Within HSE06 hybrid DFT, orthorhombic BaCaSi4 in C2221, No. 20 is found to have an aggregate compressional wave velocity VP of 5.639 km s⁻¹, a transverse elastic wave velocity in the polycrystal of 3.182 km s⁻¹ and an elastic-constant Debye temperature TD of 368.7 K. cubic LiZrIrSi in F-43m, No. 216 was studied in PET-OMat-S (machine-learned potential), where its aggregate compressional wave velocity VP equals 5.404 km s⁻¹, its transverse elastic wave velocity in the polycrystal equals 2.904 km s⁻¹ and its elastic-constant Debye temperature TD equals 392.0 K. Within DFT (PBEsol), monoclinic MgZnCdSSe2 in Cc, No. 9 is found to have an aggregate compressional wave velocity VP of 4.305 km s⁻¹, a transverse elastic wave velocity in the polycrystal of 2.067 km s⁻¹ and an elastic-constant Debye temperature TD of 239.1 K. Sr2Lu2AgAuS6 in Amm2 was studied in DFT (PBEsol), where its aggregate compressional wave velocity VP equals 3.765 km s⁻¹, its transverse elastic wave velocity in the polycrystal equals 1.915 km s⁻¹ and its elastic-constant Debye temperature TD equals 230.0 K. hexagonal La2Cu2GeSn in P-6m2, No. 187 was studied in DFT (PBEsol), where its aggregate compressional wave velocity VP equals 4.359 km s⁻¹, its transverse elastic wave velocity in the polycrystal equals 2.474 km s⁻¹ and its elastic-constant Debye temperature TD equals 289.2 K. Within DFT (PBEsol), YLuSi2O7 in C2 is found to have an aggregate compressional wave velocity VP of 6.720 km s⁻¹, a transverse elastic wave velocity in the polycrystal of 3.489 km s⁻¹ and an elastic-constant Debye temperature TD of 498.1 K. orthorhombic La2RuPtSi6 in Amm2, No. 38 was studied in r2SCAN meta-GGA, where its aggregate compressional wave velocity VP equals 5.596 km s⁻¹, its transverse elastic wave velocity in the polycrystal equals 3.153 km s⁻¹ and its elastic-constant Debye temperature TD equals 396.8 K. Within DFT (PBEsol), monoclinic SnPb2Si5 in Cm, No. 8 is found to have an aggregate compressional wave velocity VP of 4.402 km s⁻¹, a transverse elastic wave velocity in the polycrystal of 2.516 km s⁻¹ and an elastic-constant Debye temperature TD of 280.8 K.